Calculated properties

| Compound | Method | Remark | Result |
|---|---|---|---|
| amorphous Al54Hf46 oxide | r²SCAN with HSE06's shift | a learned potential made the glass | theoretical Tauc gap 5.782 eV; index of refraction (n) for 633 nm light 1.905 |
| a-Ta14.5Al11.8Hf4.3Si2.3O67.1 | r²SCAN+rVV10 | a learned potential made the glass | Cahill-Watson-Pohl minimum thermal conductivity at room temperature 0.88 W m⁻¹ K⁻¹; Cahill–Pohl κ_min in the high-temperature limit 0.97 W m⁻¹ K⁻¹; v_L 4.64 km/s; transverse sound velocity 2.54 km/s |
| amorphous Ge₄₂Sb₂₇Te₃₁ | r²SCAN+rVV10 | a learned potential made the glass; this method failed its lab check; its conductivities tend to be low | thermal conductivity at 600 K from Allen-Feldman theory 0.170 W m⁻¹ K⁻¹ |
| amorphous Sb₁₂Se₃₉Si₂₂Te₂₇ | r²SCAN+rVV10 | a learned potential made the glass | ⟨Z*⟩ of Sb 2.34 e; ⟨Z*⟩ of Se -1.45 e; ⟨Z*⟩ of Si 2.28 e; ⟨Z*⟩ of Te -0.83 e |